Crystal	System	Theory	Ligand carboxyl O–Ta Wiberg bond order	Lowest Ta–hydroxide bond order (Wiberg)	Ta–OH Wiberg bond order (highest value)	Wiberg bond order between Ta and coordinated water
aqueous [Ta(C5H8NO4)(OH)4(H2O)]	octahedral, singlet, ligand bound by 1 carboxyl O, protonated at amine N; ligand, in any protonation state: L-glutamate	ωB97M-V/SMD//B3LYP-D4 with no outer waters	0.60	0.73	0.94	0.33